Computed values

Cd2ZnSe3 (P3m1) | DFT-r2SCAN (remark: without LO-TO splitting) | top zone-centre optical mode 219 cm⁻¹
tetragonal ZnPt₂ScLa (I-4m2, tetragonal), (001) in-plane biaxial strain of +3% | DFT-r2SCAN (remark: without LO-TO splitting) | top zone-centre optical mode 244 cm⁻¹
tetragonal GaB₂N₂P (I-4m2, tetragonal) | vdW-DF2 (remark: without LO-TO splitting) | top zone-centre optical mode 883 cm⁻¹
Ba2HfTaO6 (P4/mmm) | DFT-PBEsol (remark: without LO-TO splitting) | top zone-centre optical mode 732 cm⁻¹
Sr2YAgTe4 (P2/m) | SevenNet-l3i5 (machine-learned potential) (remark: without LO-TO splitting) | top zone-centre optical mode 143 cm⁻¹
orthorhombic InMg₂ (Immm, orthorhombic) | DFT-PBEsol (remark: without LO-TO splitting) | top zone-centre optical mode 234 cm⁻¹
tetragonal ordered Mg₀.₅Cd₀.₅GeAs₂ (I-4, tetragonal), +2% [100] uniaxial strain | DFT-r2SCAN (remark: without LO-TO splitting) | top zone-centre optical mode 291 cm⁻¹
monoclinic Ge₂BiInSe₅ (Cm, monoclinic) | DFT-r2SCAN (remark: without LO-TO splitting) | top zone-centre optical mode 202 cm⁻¹
tetragonal K₂TeCl₄I₂ (I4/mmm, tetragonal), P = 4.5 GPa | DFT-PBEsol (remark: without LO-TO splitting) | top zone-centre optical mode 307 cm⁻¹
tetragonal PdLaGe₂Si (I4mm, tetragonal), (100) in-plane biaxial strain of -2% | MACE-MPA-0 (machine-learned potential) (remark: without LO-TO splitting) | top zone-centre optical mode 319 cm⁻¹
rhombohedral SnPb₃Se₃Te (R3m, rhombohedral) | DFT-PBEsol (remark: without LO-TO splitting) | top zone-centre optical mode 149 cm⁻¹
trigonal SnTiS₂Te₂ (P3m1, trigonal), using the ZrSnS₂Te₂ cell parameters | rVV10 (remark: without LO-TO splitting) | top zone-centre optical mode 280 cm⁻¹
rhombohedral ordered Cs₀.₈Li₀.₂I (R-3m, rhombohedral) | DFT-PBEsol (remark: without LO-TO splitting) | top zone-centre optical mode 201 cm⁻¹
LaMnBiO6 (P312) | DFT-r2SCAN (remark: not the ground state; without LO-TO splitting) | top zone-centre optical mode 644 cm⁻¹
Pb3CaTe4 (Cmmm) | DFT-r2SCAN (remark: without LO-TO splitting) | top zone-centre optical mode 161 cm⁻¹
cubic SnIrMnTi (F-43m, cubic) | DFT (LDA) (remark: without LO-TO splitting) | top zone-centre optical mode 242 cm⁻¹
rhombohedral Sc₄Te₃ (R-3m, rhombohedral) | vdW-DF2 (remark: without LO-TO splitting) | top zone-centre optical mode 204 cm⁻¹
trigonal Si₅C (P3m1, trigonal), (0001) in-plane biaxial strain of +1.6% | Tersoff (force field) (remark: without LO-TO splitting) | top zone-centre optical mode 829 cm⁻¹
cubic CsO₄I (F-43m, cubic) | SevenNet-l3i5 (machine-learned potential) (remark: without LO-TO splitting) | top zone-centre optical mode 813 cm⁻¹
rhombohedral Al₃B₂NP₄ (R3m, rhombohedral) | PET-MAD-S 1.6 (machine-learned potential) (remark: without LO-TO splitting) | top zone-centre optical mode 728 cm⁻¹
In2LuAlS6 (R3), on the lattice of Y2LuAlS6 | DFT-r2SCAN (remark: without LO-TO splitting) | top zone-centre optical mode 320 cm⁻¹
tetragonal RuVMo₄ (P4/mmm, tetragonal) | DFT-PBEsol (remark: without LO-TO splitting) | top zone-centre optical mode 278 cm⁻¹
trigonal Sn₂Co₂Ni (P3m1, trigonal) | PET-OMat-S (machine-learned potential) (remark: without LO-TO splitting) | top zone-centre optical mode 283 cm⁻¹
Mg2Si2P3As (C2) | PET-OMat-S (machine-learned potential) (remark: without LO-TO splitting) | top zone-centre optical mode 459 cm⁻¹